Simulation summary

With hybrid DFT (HSE06), we obtain for F_O in low-density a-InGaZnO4 (5.24 g/cm³) (at an O site originally bonded to Ga at 1.86 Å, Ga at 1.90 Å, Zn at 2.03 Å, Zn at 2.27 Å, Fermi level at the conduction band minimum, against ½F2 and ½O2) (remark: a learned potential made the glass; not checked against measurements; one site in one model; the ion has left its site, so it's more like an interstitial near a neutral vacancy) a formation energy (charge -1) of 0.58 eV.
Calculations on a C atom (in C2H4; bonded to 2 H and C, and to O of the surface) of reacted C2H4 (inserted into a surface Si-O bond) on OH-terminated amorphous SiO2 (4.1 OH nm⁻²) (coverage 0.69 per nm²) with PBEsol ΔSCF on r2SCAN+rVV10 geometries (remark: its lab check passed, but had no case like this; one small patch, and a learned potential made the glass; the surface is metastable, as it has a lower form; other products may be lower) yield a core-level C 1s binding energy (from the vacuum level of the adsorbate-free surface, calibrated to one measured line) of 292.40 eV.
Calculations on HfCl4/a-HfO2 with 6.7 surface OH groups per nm² (coverage 0.84 per nm², intact) with r2SCAN+rVV10 (remark: one small patch, and a learned potential made the glass) yield a net Bader charge on the adsorbate of -0.12 e and a vacuum level shift on adsorption of 1.39 eV.